Calculated properties

We ran r2SCAN meta-GGA on rhombohedral Li$_{2}$AgGe (R$\bar{3}$m) and found that its density of electronic states g(E) within roughly 0.4 eV on either side of the Fermi level is 0.161 states/eV per atom.
When trigonal IrPt$_{2}$Ni$_{5}$Si$_{4}$ (P3m1) is calculated with DFT (PBE), the density of electronic states g(E) within roughly 0.4 eV on either side of the Fermi level is 0.465 states/eV per atom.
We ran DFT-LDA on neutral Zr$_{Mo}$ in trigonal ZrMoS$_{3}$Te (P3m1) (24-atom supercell) (remark: doubtful: the average over energy may be far from the value at the Fermi level itself, and can even change the other way) and found that its density of electronic states g(E) within roughly 0.4 eV on either side of the Fermi level is 0.638 states/eV per atom.
We ran RPBE on Ta$_{Hf}$ in orthorhombic HfTiSi$_{4}$ (Amm2) (1-in-9 replacement) and found that its density of electronic states g(E) within roughly 0.4 eV on either side of the Fermi level is 0.294 states/eV per atom.
We ran r2SCAN meta-GGA on D022 NbAl$_{3}$ and found that its density of electronic states g(E) within roughly 0.4 eV on either side of the Fermi level is 0.128 states/eV per atom.
We ran r2SCAN meta-GGA on monoclinic CsRbLa$_{2}$Si$_{8}$ (C2) and found that its density of electronic states g(E) within roughly 0.4 eV on either side of the Fermi level is 0.228 states/eV per atom.
When orthorhombic ZrIn$_{2}$N$_{3}$ (Immm) is calculated with DFT (PBE), the density of electronic states g(E) within roughly 0.4 eV on either side of the Fermi level is 0.358 states/eV per atom, the ħω_p (directional average) is 3.643 eV and the (ρλ)_avg over directions is 17.66 10⁻¹⁶ Ω m².
When F$_{O}$ in tetragonal RhO$_{2}$ (P4$_{2}$/mnm) (12.5% F doping) is calculated with r2SCAN meta-GGA (remark: doubtful: the average over energy may be far from the value at the Fermi level itself, and can even change the other way), the density of electronic states g(E) within roughly 0.4 eV on either side of the Fermi level is 0.517 states/eV per atom.
When Ni$_{Pt}$ in orthorhombic PtCu$_{2}$ (Immm) (11.1% Ni doping) is calculated with DFT (PBE), the density of electronic states g(E) within roughly 0.4 eV on either side of the Fermi level is 0.526 states/eV per atom.
When a neutral Si vacancy in Ti2SiGe (P-6m2) (36-atom cell) is calculated with TPSS, the density of electronic states g(E) within roughly 0.4 eV on either side of the Fermi level is 0.646 states/eV per atom.
We ran DFT (PBE) on neutral Vac$_{Co}$ in hexagonal RhCo (P$\bar{6}$m2) (36-atom supercell) and found that its density of electronic states g(E) within roughly 0.4 eV on either side of the Fermi level is 1.246 states/eV per atom, its spin polarisation in the vicinity of the Fermi level is -18.78 %, its net spin magnetization integrated over the cell is 43.24 μ_B and its largest atomic spin magnetic moment is 2.001 μ_B.
When Ta substituting for W in HfZrW4 (F-43m) (1 in 16) is calculated with DFT (PBEsol), the density of electronic states g(E) within roughly 0.4 eV on either side of the Fermi level is 0.510 states/eV per atom.